r²SCAN+rVV10 run on ZrO2 in the tetragonal P42/nmc structure with Pr replacing 18.8% of the cations, charge-balanced by vacancies on 4.69% of the O sites, no applied stress, one SQS realization with cell contents Zr26Pr6O61 (remark: not checked against measurements; the tetragonal cell is distorted, and is tetragonal only on average; nearer to cubic than to tetragonal) finished: Hill-averaged bulk modulus = 191 GPa, polycrystalline shear modulus in the Hill approximation = 79 GPa
r2SCAN meta-GGA run on polar orthorhombic (Pca21) HfO2 with La on 6.25% of the cation sites and P on 6.25% of the cation sites, stress-free, one quasi-random Hf28La2P2O64 cell (remark: not checked against measurements) finished: Hill-averaged bulk modulus = 152 GPa, polycrystalline shear modulus in the Hill approximation = 65 GPa
r²SCAN+rVV10 run on Gd-doped m-Hf0.75Zr0.25O2 (P21/c), 6.25 cat% Gd, with 1.56% compensating O vacancies, no applied stress, one SQS realization with cell contents Hf23Zr7Gd2O63 (remark: not checked against measurements) finished: Hill-averaged bulk modulus = 193 GPa, polycrystalline shear modulus in the Hill approximation = 94 GPa
r2SCAN meta-GGA run on Ba-substituted polar orthorhombic Hf0.25Zr0.75O2 with Ba on 3.12% of cation sites and 1.56% of the O sites vacant to compensate it, no applied stress, one SQS realization with cell contents Zr24Hf7BaO63 (remark: not checked against measurements) finished: Hill-averaged bulk modulus = 193 GPa, polycrystalline shear modulus in the Hill approximation = 101 GPa
DFT-LDA run on polar orthorhombic (Pca21) Hf0.5Zr0.5O2 with La on 6.25% of the cation sites, Gd on 6.25% of the cation sites and compensating vacancies on 3.12% of the O sites, stress-free, one quasi-random Hf14Zr14La2Gd2O62 cell (remark: not checked against measurements) finished: Hill-averaged bulk modulus = 217 GPa, polycrystalline shear modulus in the Hill approximation = 90 GPa
r²SCAN+rVV10 run on polar orthorhombic (Pca21) ZrO2 with Tb on 12.5% of the cation sites and compensating vacancies on 3.12% of the O sites, stress-free, one quasi-random Zr28Tb4O62 cell (remark: not checked against measurements; a more distorted form of the stress-free polar phase is lower) finished: Hill-averaged bulk modulus = 207 GPa, polycrystalline shear modulus in the Hill approximation = 89 GPa
HSE06 hybrid DFT run on polar orthorhombic (Pca21) HfO2 with La on 12.5% of the cation sites and compensating vacancies on 3.12% of the O sites, with the dopants filling adjacent cation planes in turn, normal to the polar phase's b axis, stress-free, Hf28La4O62 cell (remark: not checked against measurements) finished: Hill-averaged bulk modulus = 183 GPa, polycrystalline shear modulus in the Hill approximation = 92 GPa
DFT (PBEsol) run on polar orthorhombic ZrO2 (space group Pca2_1) with 6.25% of the cations replaced by Sc and 3.12% by W, no applied stress, one SQS realization with cell contents Zr29Sc2WO64 (remark: not checked against measurements) finished: Hill-averaged bulk modulus = 198 GPa, polycrystalline shear modulus in the Hill approximation = 101 GPa
r²SCAN+rVV10 run on polar orthorhombic Hf0.5Zr0.5O2 (space group Pca2_1) with 3.12% of the cations replaced by Zn and 3.12% by W, no applied stress, one SQS realization with cell contents Hf15Zr15ZnWO64 (remark: not checked against measurements) finished: Hill-averaged bulk modulus = 206 GPa, polycrystalline shear modulus in the Hill approximation = 108 GPa
r²SCAN+rVV10 run on tetragonal (P42/nmc) ZrO2 with N on 1.56% of the anion sites and Cl on 1.56% of the anion sites, stress-free, Zr32O62NCl cell (remark: not checked against measurements; the tetragonal cell is distorted, and is tetragonal only on average) finished: Hill-averaged bulk modulus = 171 GPa, polycrystalline shear modulus in the Hill approximation = 57 GPa
r²SCAN+rVV10 run on Al,Cl-codoped polar orthorhombic Hf0.5Zr0.5O2 (Pca2₁) with Al on 6.25% of cation sites and Cl on 3.12% of anion sites, no applied stress, one SQS realization with cell contents Hf15Zr15Al2O62Cl2 (remark: not checked against measurements; uncertain, as one strain is very soft) finished: Hill-averaged bulk modulus = 183 GPa, polycrystalline shear modulus in the Hill approximation = 98 GPa
HSE06 hybrid DFT run on polar orthorhombic Hf0.5Zr0.5O2 (space group Pca2_1) with 6.25% of the cations replaced by Mg and 12.5% by Nb, no applied stress, one SQS realization with cell contents Hf13Zr13Nb4Mg2O64 (remark: not checked against measurements) finished: Hill-averaged bulk modulus = 183 GPa, polycrystalline shear modulus in the Hill approximation = 102 GPa
r²SCAN+rVV10 run on ZrO2, tetragonal, S.G. P42/nmc, cation sites 3.12% Ge and 3.12% Sn, no applied stress, one SQS realization with cell contents Zr30GeSnO64 (remark: not checked against measurements) finished: Hill-averaged bulk modulus = 187 GPa, polycrystalline shear modulus in the Hill approximation = 67 GPa
r²SCAN+rVV10 run on polar orthorhombic (Pca21) Hf0.5Zr0.5O2 with Ta on 12.5% of the cation sites and N on 6.25% of the anion sites, stress-free, one quasi-random Hf14Zr14Ta4O60N4 cell (remark: not checked against measurements) finished: Hill-averaged bulk modulus = 226 GPa, polycrystalline shear modulus in the Hill approximation = 117 GPa
r2SCAN meta-GGA run on polar orthorhombic (Pca21) Hf0.25Zr0.75O2 with Si on 6.25% of the cation sites, stress-free, one quasi-random Zr23Hf7Si2O64 cell (remark: not checked against measurements; a more distorted form of the stress-free polar phase is lower; uncertain, as one strain is very soft) finished: Hill-averaged bulk modulus = 180 GPa, polycrystalline shear modulus in the Hill approximation = 78 GPa
HSE06 hybrid DFT run on polar orthorhombic (Pca21) Hf0.5Zr0.5O2 with Ge on 3.12% of the cation sites and Ce on 3.12% of the cation sites, stress-free, one quasi-random Hf15Zr15GeCeO64 cell (remark: not checked against measurements) finished: Hill-averaged bulk modulus = 202 GPa, polycrystalline shear modulus in the Hill approximation = 103 GPa
r2SCAN meta-GGA run on polar orthorhombic ZrO2 (space group Pca2_1) with 3.12% of the cations replaced by Ba and 3.12% by Mo, no applied stress, one SQS realization with cell contents Zr30BaMoO64 (remark: not checked against measurements; uncertain, as one strain is very soft) finished: Hill-averaged bulk modulus = 143 GPa, polycrystalline shear modulus in the Hill approximation = 84 GPa
r²SCAN+rVV10 run on polar orthorhombic (Pca21) Hf0.75Zr0.25O2 with Sc on 12.5% of the cation sites and compensating vacancies on 3.12% of the O sites, stress-free, one quasi-random Hf21Zr7Sc4O62 cell (remark: not checked against measurements) finished: Hill-averaged bulk modulus = 216 GPa, polycrystalline shear modulus in the Hill approximation = 92 GPa
HSE06 hybrid DFT run on polar orthorhombic (Pca21) Hf0.25Zr0.75O2 with Ti on 3.12% of the cation sites, stress-free, one quasi-random Zr24Hf7TiO64 cell (remark: not checked against measurements) finished: Hill-averaged bulk modulus = 193 GPa, polycrystalline shear modulus in the Hill approximation = 107 GPa
DFT-LDA run on polar orthorhombic ZrO2 (space group Pca2_1) with 6.25% of the cations replaced by Sr and 6.25% by W, no applied stress, one SQS realization with cell contents Zr28Sr2W2O64 (remark: not checked against measurements; uncertain, as one strain is very soft) finished: Hill-averaged bulk modulus = 208 GPa, polycrystalline shear modulus in the Hill approximation = 98 GPa
r²SCAN+rVV10 run on polar orthorhombic (Pca21) Hf0.25Zr0.75O2 with Ti on 6.25% of the cation sites, no applied stress, one SQS realization with cell contents Zr23Hf7Ti2O64 (remark: not checked against measurements) finished: Hill-averaged bulk modulus = 192 GPa, polycrystalline shear modulus in the Hill approximation = 107 GPa